{"formula": "gas-phase reaction AlH2F + H2 → AlH3 + HF", "xc": "ωB97X-D3(BJ)", "Al-H distance (new bond in the first product) [Å]": 1.59, "Al-H Mayer bond order (new bond in the first product)": 0.95, "Hirshfeld charge on the Al in the first product [e]": 0.49, "H-F distance (new bond in the second product) [Å]": 0.93, "H-F Mayer bond order (new bond in the second product)": 0.97}
{"formula": "gas-phase pre-insertion complex of AlH(CH3)2 and GeH2 leading to Al(GeH3)(CH3)2", "case": "S = 0", "xc": "ωB97X-D3(BJ)", "Al-H distance (bond that the reaction breaks) [Å]": 1.58, "Al-H Mayer bond order (bond that the reaction breaks)": 0.96, "Al-Ge distance (bond that the reaction forms) [Å]": 2.62, "Al-Ge Mayer bond order (bond that the reaction forms)": 0.40, "Ge-H distance (bond that the reaction forms) [Å]": 3.57, "Ge-H Mayer bond order (bond that the reaction forms)": 0.00}
{"formula": "post-reactive complex for SiHI2CH3 + Al(CH3)3 → SiI2(CH3)2 + AlH(CH3)2 (ligand exchange, gas phase)", "case": "S = 0", "xc": "ωB97X-D3(BJ)", "Al-H distance (bond that the reaction forms) [Å]": 1.61, "Al-H Mayer bond order (bond that the reaction forms)": 0.89}